DFT results

tetragonal Ba2PdAg3Sb4 in #115
functional: r2SCAN
density of states within about 0.4 eV of the Fermi energy: 0.410 states/eV per atom

Ta2Ni3 in P4/nmm
functional: LDA
calculated E_gap: 0.0 eV